LDA gives a (010) slab of AlAsPTl (Pm) (14.6 Å thick film) an IP of 5.25 eV.
PBE gives the (11-20) surface of Pb3CdS4 (R-3m) (10.4 Å film) an IP of 4.75 eV.
LDA gives a 2D form of GeSb2Te4 (R3m) (1-layer) (remark: doubtful) an IP of 5.41 eV.
PBE predicts that a sheet of Sn2Ge6S3Se5 (Pm) (2 layers) (remark: doubtful: the reference from which the result counts may be unsound) has an IP of 4.66 eV.
r2SCAN gives a (11-20) slab of ordered Hg0.5Zn0.5Te (R3m) (8.9 Å thick film) an IP of 5.33 eV.
PBEsol gives a (100) slab of HfO2 (hafnium oxide) (P4_2/nmc) (5.3 Å thick film) an IP of 4.65 eV.
PBE gives a (100) film of Al2O3 (about 12 Å thick, with Ga for the outermost Al) an IP of 7.12 eV.
r2SCAN predicts that the (010) surface of MgCd2SeTe2 (Cm) (9.0 Å film) has an IP of 5.92 eV.